Computed values

* Ag10PtAu in Fmmm, -1.5% biaxial strain in the (100) plane: r2SCAN+SOC density of states within about 0.4 eV of the Fermi level 0.263 states/eV per atom
* LuFClI in R3m, on the lattice of LaFClI: rVV10+SOC calculated band gap 2.63 eV
* SnPb3STeSe2 in Pmm2, +2% uniaxial strain along [100]: optB88-vdW lowest optical phonon at the zone centre (negative if imaginary) -37.75 cm⁻¹
* zirconium copper germanide (ZrCuGe) in P6_3/mmc: DFT (PBEsol) bulk modulus 143 GPa
* CdCN2 in R-3m: PET-OMat-S (machine-learned potential) lowest optical phonon at the zone centre (negative if imaginary) 177.5 cm⁻¹
* ordered Sr0.5Ca0.5Si2 in I-4m2: r2SCAN meta-GGA resistivity at 300 K 27.9 μΩ cm
* Sr2Ca2SbBiO in I4mm, +1% uniaxial strain along [001]: MACE-MPA-0 (machine-learned potential) energy relative to the unstrained cell 0.654 meV/atom, uniaxial stress, positive in tension 0.724 GPa
* CuTe2S in Cm, on the lattice of AgTe2S: HISS calculated band gap 0.00 eV